Simulation summary

formula  case  theory  remark  result
H-covered Si(001)-2×1  reaction GaCH3(g) + H* → GaH(CH3)* (insertion in a surface bond) at a surface Si atom, 2.36 nm² cell  transition-state theory on HSE06-D3(BJ)//r²SCAN+rVV10 with a ωB97M-V cluster correction  not checked against measurements  log10 of the pseudo-first-order rate constant (s⁻¹) for reaction of a free site with the gas at 1 Torr and 400 °C -1.7; log10 of the pseudo-first-order rate constant (s⁻¹) for reaction of a free site with the gas at 1 Torr and 600 °C -0.7; log10 of the pseudo-first-order rate constant (s⁻¹) for reaction of a free site with the gas at 1 Torr and 800 °C -0.1; log10 of the pseudo-first-order rate constant (s⁻¹) for reaction of a free site with the gas at 1 Torr and 1000 °C 0.4; log10 of the rate constant (s⁻¹) for reaction from the adsorbed state at 400 °C 4.9; log10 of the rate constant (s⁻¹) for reaction from the adsorbed state at 600 °C 6.4
hydroxylated (101) surface of α-cristobalite SiO2, 4.9 OH nm⁻², all single silanols  reaction OH* + aniline → NHPh* + H2O (surface group's replacement), in-plane supercell area 1.63 nm²  transition-state theory on rev-vdW-DF2//r²SCAN+rVV10  not checked against measurements  log10 of the gas-surface reaction rate in s⁻¹ per free site at a reactant gas pressure of 1 Torr and 100 °C -15.0; log10 of the gas-surface reaction rate in s⁻¹ per free site at a reactant gas pressure of 1 Torr and 200 °C -11.9; log10 of the gas-surface reaction rate in s⁻¹ per free site at a reactant gas pressure of 1 Torr and 300 °C -9.9; log10 of the gas-surface reaction rate in s⁻¹ per free site at a reactant gas pressure of 1 Torr and 400 °C -8.4; log10 of the rate constant in s⁻¹ from the adsorbed state at 100 °C -11.3; log10 of the rate constant in s⁻¹ from the adsorbed state at 200 °C -6.3